{"compound": "argutite (GeO2)", "system": "V_Ge-V_O complex, charge -1, spin 1/2, about Cs symmetry, nucleus: O with 2 Ge at 1.78 Å, 2.78 Å from the atom with the most spin, mean of 2 alike", "method": "r²SCAN on HSE06 geometries", "remark": "in a test radical the isotropic part was over 25% off the all-electron value", "¹⁷O Fermi contact term [MHz]": -10.6, "anisotropic ¹⁷O hyperfine coupling constant b (A∥ = a + 2b) [MHz]": -6.64}